compound, symmetry, case, functional, remark, result
BaSrFe2C6, Fm-3m, -, WC, -, density of states within about 0.2 eV of the Fermi energy 0.860 states/eV per atom; spin polarization P close to the Fermi level 32.98 %; maximum spin magnetic moment on a single atom 0.931 Bohr magnetons
Ti5Nb3, P4/mmm, -, HSE, -, density of states within about 0.2 eV of the Fermi energy 1.265 states/eV per atom
In2Al2N3As, Pm, -2% biaxial strain in the (001) plane, HSE, -, density of states within about 0.2 eV of the Fermi energy 0.084 states/eV per atom; elastic strain energy 8.290 meV per atom; average of the two in-plane principal stresses (tension taken as positive) -4.534 GPa
Ti3Ir2ZnGa2Al, Amm2, -, HISS, -, density of states within about 0.2 eV of the Fermi energy 0.548 states/eV per atom
La3CoSn, Pm-3m, "+1.6% biaxial strain in the (111) plane, other dimensions held", OFR2, -, density of states within about 0.2 eV of the Fermi energy 0.734 states/eV per atom; elastic strain energy 5.108 meV per atom; average of the two in-plane principal stresses (tension taken as positive) 1.970 GPa
Lu2RuNi3, R-3m, -, PBEsol+SOC, -, density of states within about 0.2 eV of the Fermi energy 0.957 states/eV per atom
Y2CrN, R-3m, -1.5% biaxial strain in the (0001) plane, PBEsol+SOC, -, density of states within about 0.2 eV of the Fermi energy 0.942 states/eV per atom; maximum spin magnetic moment on a single atom 3.743 Bohr magnetons; magnitude of the largest atomic orbital magnetic moment 0.024 Bohr magnetons
HfTaWMo, Pmmm, on the lattice of TiTaWMo, rSCAN, -, density of states within about 0.2 eV of the Fermi energy 1.075 states/eV per atom; Fermi velocity averaged over the Fermi surface 5.669 10⁵ m/s
Hg3Sn2Se4Te, R3m, -, vdW-DF3-opt2, doubtful, density of states within about 0.2 eV of the Fermi energy 0.373 states/eV per atom
NbPSe, Immm, -, BEEF-vdW, -, density of states within about 0.2 eV of the Fermi energy 0.481 states/eV per atom
Rh2Ni2Mg3In, Fmmm, -3% biaxial strain in the (100) plane, GGA-PBEsol, -, density of states within about 0.2 eV of the Fermi energy 0.319 states/eV per atom; elastic strain energy 13.87 meV per atom; average of the two in-plane principal stresses (tension taken as positive) -4.686 GPa
BiTe, Fm-3m, on the lattice of InTe, LDA, -, density of states within about 0.2 eV of the Fermi energy 0.624 states/eV per atom; Fermi velocity averaged over the Fermi surface 14.28 10⁵ m/s
TiTaCo2Si2, Amm2, -, rVV10, -, density of states within about 0.2 eV of the Fermi energy 0.822 states/eV per atom
ZrTaV2Ge2, P4mm, -, r2SCAN-L, -, density of states within about 0.2 eV of the Fermi energy 0.415 states/eV per atom
Ti3Ir2Pt, P4/mmm, -1.2% biaxial strain in the (001) plane, GGA-PBEsol, -, density of states within about 0.2 eV of the Fermi energy 0.992 states/eV per atom; elastic strain energy 5.227 meV per atom; average of the two in-plane principal stresses (tension taken as positive) -4.657 GPa
Zr3Ti3Sn2Si, P-62m, -, HSE, -, density of states within about 0.2 eV of the Fermi energy 0.320 states/eV per atom
MgTiAgIn, P4mm, -, r²SCAN, -, density of states within about 0.2 eV of the Fermi energy 0.633 states/eV per atom; Fermi velocity averaged over the Fermi surface 3.934 10⁵ m/s; free-carrier plasma energy averaged over all directions 4.083 eV; in-plane Drude plasma frequency 3.974 eV; Drude plasma energy ħω_p along the c axis 4.294 eV; ρ0λ averaged over transport directions 13.59 10⁻¹⁶ Ω m²
Co3PtGeSi3, R3, on the lattice of Co3NiGeSi3, GGA-PBEsol, -, density of states within about 0.2 eV of the Fermi energy 0.423 states/eV per atom
Ni5PdCu2, I4/mmm, -, WC, -, density of states within about 0.2 eV of the Fermi energy 1.154 states/eV per atom; spin polarization P close to the Fermi level -61.07 %; maximum spin magnetic moment on a single atom 0.584 Bohr magnetons
ZnAu2Sn, Fm-3m, on the lattice of MgAu2Sn, GGA-PBEsol, -, density of states within about 0.2 eV of the Fermi energy 0.399 states/eV per atom; Fermi velocity averaged over the Fermi surface 11.38 10⁵ m/s; free-carrier plasma energy averaged over all directions 8.766 eV; ρ0λ averaged over transport directions 7.755 10⁻¹⁶ Ω m²
ScZr4NbSi4, P4/m, -, HISS+SOC, -, density of states within about 0.2 eV of the Fermi energy 0.507 states/eV per atom
YCu2Al3, P6/mmm, +1.5% shear strain between [0001] and [11-20], r2SCAN-L, -, density of states within about 0.2 eV of the Fermi energy 0.247 states/eV per atom; elastic strain energy 0.952 meV per atom; τ_shear 1.236 GPa
Pt2Ag, I4/mmm, -, r2SCAN+rVV10, -, density of states within about 0.2 eV of the Fermi energy 1.113 states/eV per atom; Fermi velocity averaged over the Fermi surface 3.523 10⁵ m/s
Ag2B, P63/mmc, -, LDA, -, density of states within about 0.2 eV of the Fermi energy 0.337 states/eV per atom
Zr2S3Te, P3m1, -, LDA, -, density of states within about 0.2 eV of the Fermi energy 0.251 states/eV per atom
ZrTi2S3Se3, P3m1, -, rMS-RPBEl, -, density of states within about 0.2 eV of the Fermi energy 0.143 states/eV per atom
CoPtAl2, Pmc21, -, HSE, -, density of states within about 0.2 eV of the Fermi energy 0.324 states/eV per atom
B19 VPt, -, "+1.6% uniaxial strain along [010], other dimensions held", MGGAC, -, density of states within about 0.2 eV of the Fermi energy 1.046 states/eV per atom; Fermi velocity averaged over the Fermi surface 3.136 10⁵ m/s
TiAuAl, P-6m2, -, r2SCAN+rVV10, -, density of states within about 0.2 eV of the Fermi energy 0.698 states/eV per atom; Fermi velocity averaged over the Fermi surface 3.372 10⁵ m/s; free-carrier plasma energy averaged over all directions 3.903 eV; in-plane Drude plasma frequency 3.022 eV; Drude plasma energy ħω_p along the c axis 5.239 eV; ρ0λ averaged over transport directions 13.22 10⁻¹⁶ Ω m²
CuAsS, P-3m1, -1.6% biaxial strain in the (10-10) plane, r2SCAN+SOC, -, density of states within about 0.2 eV of the Fermi energy 0.251 states/eV per atom; elastic strain energy 3.319 meV per atom; average of the two in-plane principal stresses (tension taken as positive) -1.886 GPa
Cd4Pd2GaAl, P-6m2, -, HSE, -, density of states within about 0.2 eV of the Fermi energy 0.192 states/eV per atom
Sr2CaCu, P4mm, -, PBEsol+D3(BJ), doubtful, density of states within about 0.2 eV of the Fermi energy 0.999 states/eV per atom; Fermi velocity averaged over the Fermi surface 2.962 10⁵ m/s